DFT results

| Formula | Space group | Method | ρλ product along the least favorable axis [×10⁻¹⁶ Ω m²] |
|---|---|---|---|
| orthorhombic intermetallic MgPdAl2 | Cmcm, orthorhombic | r2SCAN | 19.1 |
| hexagonal intermetallic Pd2AgAu3In3 | P-62m, hexagonal | r2SCAN | 13.2 |